tetragonal Zr$_{2}$Pd$_{2}$CuAgIn$_{2}$ (P$\bar{4}$m2) / r2SCAN / plasma frequency along the a axis 3.7 eV / c-axis plasma frequency 3.5 eV